Calculated properties

Task: estimate the HSE06 on r2SCAN geometries result for S on Si's site at the perfect 60° dislocation in Si [Fd-3m] (Burgers vector 1/2⟨110⟩, line along ⟨110⟩, glide plane (111), core structure: glide set, with a 5/7 ring and its core atoms paired along the line, one defect per 15.4 Å of line) (remark: the same calculation in r2SCAN missed its lab check).
Answer: dislocation binding energy for a Fermi level 0.23 eV above the valence band maximum, positive if attractive 1.08 eV and dislocation binding energy for a Fermi level 0.73 eV above the valence band maximum, positive if attractive 1.90 eV